Computed values

## As substituting for Si at the Σ19 (331)[1-10] symmetric tilt grain boundary in diamond-cubic Si, substituting on the most compressed Si site, charge +1, one solute atom per 0.97 nm²
r²SCAN results
remark: not checked against measurements; no finite-size charge correction
segregation energy relative to a substitutional site in bulk Si (negative = favorable segregation): -0.15 eV